{"formula": "SnGeN2", "sg": "Ima2", "xc": "DFT-PBEsol", "static relative permittivity": 28.1}
{"formula": "CdLi₂SiTeSe₃", "sg": "Cm, no. 8", "xc": "DFT-PBEsol", "static relative permittivity": 9.2}
{"formula": "ordered Al₀.₇₅In₀.₂₅O", "sg": "Amm2, no. 38", "xc": "SG4", "static relative permittivity": 9.6}
{"formula": "ordered Mg₀.₅Zn₀.₅Si₀.₅Ge₀.₅O₃", "sg": "Cm, no. 8", "xc": "DFT-PBEsol", "static relative permittivity": 20.0}
{"formula": "ordered YSe₀.₂₅S₁.₇₅", "sg": "P1, no. 1", "xc": "r2SCAN+D3(BJ)-ATM", "static relative permittivity": 11.2}
{"formula": "half-Heusler NiTiSi", "xc": "DFT-PBEsol", "remark": "doubtful", "static relative permittivity": 27.6}
{"formula": "ordered MgAl₀.₅Ga₁.₅O₄", "sg": "Cm, no. 8", "xc": "DFT-r2SCAN", "static relative permittivity": 9.6}
{"formula": "Li₆S₂Se", "sg": "I4/mmm, no. 139", "xc": "DFT-PBEsol", "static relative permittivity": 7.8}
{"formula": "Hf2ZrTiO8", "sg": "Imm2", "xc": "DFT-PBEsol", "static relative permittivity": 58.3}
{"formula": "Ca₄Po₃Te", "sg": "Pm3̄m, no. 221", "xc": "DFT-PBEsol", "remark": "doubtful", "static relative permittivity": 13.4}
{"formula": "YGe₂TaO₈", "sg": "I4̄m2, no. 119", "xc": "DFT-PBEsol", "static relative permittivity": 14.6}
{"formula": "cesium beryllium phosphide (Cs₄BeP₂)", "sg": "R3̄m, no. 166", "xc": "DFT (LDA)", "static relative permittivity": 9.4}
{"formula": "Li8TeSe3O16", "sg": "P2", "xc": "DFT-PBEsol", "static relative permittivity": 10.0}
{"formula": "In3Bi3TeSe5", "sg": "Cm", "xc": "DFT-r2SCAN", "remark": "doubtful", "static relative permittivity": 63.5}
{"formula": "In2GaAlO6", "sg": "R-3", "xc": "DFT-PBEsol", "static relative permittivity": 23.2}
{"formula": "yttrium aluminum oxide (Y₄Al₂O₉)", "sg": "P2₁/c, no. 14", "xc": "DFT-r2SCAN", "static relative permittivity": 13.8}
{"formula": "ordered Al₀.₅In₀.₅N", "sg": "P3m1, no. 156", "xc": "DFT-PBEsol", "remark": "doubtful", "static relative permittivity": 11.0}
{"formula": "K2TlBr3", "sg": "Immm", "xc": "DFT-PBEsol", "static relative permittivity": 9.5}
{"formula": "alpha-AlLiO₂", "sg": "R3̄m, no. 166", "xc": "DFT-PBEsol", "static relative permittivity": 11.2}
{"formula": "AlGa₂B₅N₈", "sg": "R3m, no. 160", "xc": "DFT-PBEsol", "static relative permittivity": 9.7}
{"formula": "Zn₆SiGe₂O₁₂", "sg": "P1, no. 1", "xc": "r2SCAN+D3(BJ)", "static relative permittivity": 7.6}
{"formula": "NaLiH6Si4O12", "sg": "Cc", "xc": "DFT-PBEsol", "static relative permittivity": 5.8}
{"formula": "Rb2NaLiCu2As2", "sg": "Pm", "xc": "DFT-PBEsol", "remark": "doubtful", "static relative permittivity": 14.0}
{"formula": "ordered Sr₀.₂₅Ca₀.₇₅Se", "sg": "Pm3̄m, no. 221", "xc": "DFT-PBEsol", "static relative permittivity": 12.6}
{"formula": "ordered ZrAuAl₀.₂₅Ga₀.₇₅", "sg": "P4̄3m, no. 215", "xc": "r2SCAN+D3(BJ)-ATM", "remark": "doubtful", "static relative permittivity": 22.2}
{"formula": "ordered CuAlSe₁.₅Te₀.₅", "sg": "C2, no. 5", "xc": "DFT-PBEsol", "remark": "doubtful", "static relative permittivity": 10.8}
{"formula": "Zn2SiO4", "sg": "R-3", "experiment": "static permittivity = 6.6 (willemite, ceramic, at microwave frequency)", "xc": "r2SCAN+D3(BJ)", "static relative permittivity": 6.9}
{"formula": "MgCs₂BrCl₃", "sg": "Immm, no. 71", "xc": "DFT-PBEsol", "static relative permittivity": 8.0}
{"formula": "ordered RbLiZn₀.₅Cd₀.₅Se₂", "sg": "C222, no. 21", "xc": "DFT-PBEsol", "static relative permittivity": 10.7}
{"formula": "magnesium lead selenide (Mg₄PbSe₅)", "sg": "Imm2, no. 44", "xc": "DFT-PBEsol", "static relative permittivity": 8.9}
{"formula": "strontium scandium bismuth oxide (Sr₂ScBiO₆)", "sg": "R3̄, no. 148", "xc": "DFT-PBEsol", "static relative permittivity": 50.4}
{"formula": "ordered RhAsTe₀.₂₅Se₀.₇₅", "sg": "R3, no. 146", "xc": "DFT-PBEsol", "remark": "doubtful", "static relative permittivity": 28.1}